Task: estimate the RPBE//r2SCAN+rVV10 result for the etch step (*Ge)SiHCl2 + HF(g) → *GeH + SiHCl2F(g) (HF breaking the last Si-Ge back bond) on hydrogen-terminated germanium (111) with one Ge-H bond per top-layer atom (1.25 nm² cell) (remark: not checked against measurements).
Answer: reactant adsorption energy (negative if bound) -0.02 eV, E(separated products) − E(separated reactants) -1.25 eV, E(adsorbed products) − E(separated reactants) -1.06 eV and desorption energy E<sub>des</sub> of the volatile product -0.19 eV

Task: estimate the HSE06-D3(BJ)//r2SCAN+rVV10 result for the reaction O-Mn(EtCp)* + H2O → O-Mn(OH)* + EtCpH (co-reactant's ligand exchange; following O-H* + Mn(EtCp)2 → O-Mn(EtCp)* + EtCpH; the grafted Mn is bonded to one O and one OH of the surface) on α-cristobalite SiO<sub>2</sub>(101) with 4.9 single Si-OH groups per nm² (1.63 nm² cell) (remark: not checked against measurements).
Answer: adsorption energy before reaction (negative if bound) -0.72 eV, energy of reaction between isolated reactants and isolated products 0.19 eV, reaction energy to the adsorbed product state, referenced to the separated reactants, before desorption -0.60 eV and desorption energy E<sub>des</sub> (gaseous product) 0.79 eV